DFT results

When the Ca-C pair (Ca$_\text{Al}$–C$_\text{Al}$) in alpha-Al$_2$O$_3$ (spin-1/2 center with charge -3 and roughly C1 symmetry) is calculated with HSE06, the total spin population on the Al atoms is 0.04 electrons, the total spin population on the C atoms is 0.74 electrons, the total spin population on the Ca atoms is 0.00 electrons and the total spin population on the O atoms is 0.22 electrons.
We ran r²SCAN on HSE06 geometries on a substitutional Sb impurity at the N site (Sb$_\text{N}$) in AlN (q = -1, S = 1/2, approximate Cs symmetry) and found that its total spin population on the Al atoms is 0.63 electrons, its total spin population on the N atoms is 0.38 electrons and its total spin population on the Sb atoms is 0.00 electrons.